We ran WC on the (010) surface of MgCd3HgTe5 (Cm) (6.9 Å film) (remark: doubtful: it includes the strain energy of another functional's geometry) and found that its surface energy is 0.34 J/m^2.
We ran r2SCAN on P_As in BiLa4As2 (P2_1/m, monoclinic) (1 in every 8 substituted) and found that its unit-cell edge length a is 4.433 angstrom, its b-axis lattice constant is 14.56 angstrom, its cell length c is 7.506 angstrom, its mean dopant-site bond length (CN = 6) is 2.975 angstrom and its ΔV/V (per-atom volumes) is -0.551 %.
We ran r2SCAN on Mo substituting for Ru in RuO2 (P42/mnm) (1 in 8) and found that its substitutional energy is -2.64 eV.
We ran HSE06 on the (100) surface of V10Mo (C2/m) (15.9 Å film) and found that its DOS within ~0.2 eV of EF is 0.902 states/eV per atom.